{"formula": "bare Mo(110) surface", "case": "reaction MoCl5 → MoCl4* + Cl* at a full inhibitor layer of acetic acid (bound by AcOH → C2H3O* + O* + ½ H2; 3.9 per nm²), cell footprint 1.54 nm², gas pressure set to 10 Pa", "xc": "transition-state theory on optB88-vdW//r²SCAN+rVV10", "remark": "not checked against measurements; from a constrained structure, not a true saddle; with estimated vibrations", "log₁₀ of the net reaction rate per surface site (s⁻¹) at 250 °C, side reactions ignored": 4.1, "log₁₀ of the net reaction rate per surface site (s⁻¹) at 400 °C, side reactions ignored": 4.1, "log₁₀ of the net reaction rate per surface site (s⁻¹) at 550 °C, side reactions ignored": 2.6}